Calculated properties

When C17H20O3 (space group P-1, No. 2) is calculated with r2SCAN+rVV10 shifted to the HSE06 gap, the refractive index at 589 nm in a direction 22° from the b axis is 1.56, the principal refractive index at 589 nm (33° from a) is 1.75 and the 589 nm refractive index for polarization 37° off the c-axis is 1.84.
When ordered LaBr0.5Cl2.5 (space group Pm, No. 6) is calculated with r2SCAN+rVV10 shifted to the HSE06 gap, the principal refractive index at 589 nm (4° from a) is 1.92, the RI at 589 nm (close to the ab-plane normal) is 1.94 and the refractive index n along [010] at λ = 589 nm is 1.97.
When AgReCl6 (space group C2/m, No. 12) is calculated with r2SCAN+rVV10 shifted to the HSE06 gap, the 589 nm refractive index for polarization 46° off the c-axis is 2.02, the refractive index at 589 nm in a direction 46° from the b axis is 2.24 and the principal refractive index at 589 nm (18° from a) is 2.65.
When Th(SeO3)2 (space group P21/c, No. 14) is calculated with r2SCAN shifted to the HSE06 gap, the index of refraction at 589 nm for light polarized perpendicular to the ab-plane is 1.87, the refractive index n along [010] at λ = 589 nm is 1.95 and the refractive index at 589 nm for light polarized along a is 1.95.
When Hg3MoTe2F6 (space group C2/m, No. 12) is calculated with r2SCAN+U+rVV10 shifted to the HSE06 gap, the principal refractive index at 589 nm (32° from a) is 2.45, the refractive index n along [010] at λ = 589 nm is 2.68 and the 589 nm refractive index for polarization 43° off the c-axis is 2.76.
We ran r2SCAN+rVV10 shifted to the HSE06 gap on Rb2Li2CeSe4 (space group C2/m, No. 12) and found that its RI at 589 nm (close to the ab-plane normal) is 2.38, its principal refractive index at 589 nm (9° from a) is 2.70 and its refractive index n along [010] at λ = 589 nm is 2.77.
We ran r2SCAN+U+rVV10 shifted to the HSE06 gap on VBrCl3 (space group P21/m) and found that its principal refractive index at 589 nm (26° from a) is 1.95, its refractive index at 589 nm in a direction 6° from the b axis is 1.96 and its 589 nm refractive index for polarization 25° off the c-axis is 2.08.
When Sr3GeS4 (space group Pmn21, No. 31) is calculated with r2SCAN+rVV10 shifted to the HSE06 gap, the refractive index at 589 nm for light polarized along a is 2.51, the refractive index n along [010] at λ = 589 nm is 2.47 and the refractive index for 589 nm light polarised parallel to the c-axis is 2.46.
We ran r2SCAN shifted to the HSE06 gap on BaZn(CN2)2 (space group Pbca, No. 61) and found that its refractive index at 589 nm for light polarized along a is 1.91, its refractive index n along [010] at λ = 589 nm is 1.82 and its refractive index for 589 nm light polarised parallel to the c-axis is 2.00.
We ran r2SCAN+rVV10 shifted to the HSE06 gap on C10H8N6Se2Zn (space group Cmce, No. 64) and found that its refractive index at 589 nm for light polarized along a is 1.74, its refractive index n along [010] at λ = 589 nm is 1.88 and its refractive index for 589 nm light polarised parallel to the c-axis is 2.16.
We ran r2SCAN+rVV10 shifted to the HSE06 gap on Au2SeBr3 (space group P-1, No. 2) and found that its 589 nm refractive index for polarization 29° off the c-axis is 2.50, its principal refractive index at 589 nm (52° from a) is 2.45 and its refractive index at 589 nm in a direction 41° from the b axis is 3.06.
We ran r2SCAN+rVV10 shifted to the HSE06 gap on C17H16N2S3 (space group P-1, No. 2) and found that its principal refractive index at 589 nm (42° from a) is 1.82, its refractive index at 589 nm in a direction 32° from the b axis is 1.95 and its 589 nm refractive index for polarization 38° off the c-axis is 2.02.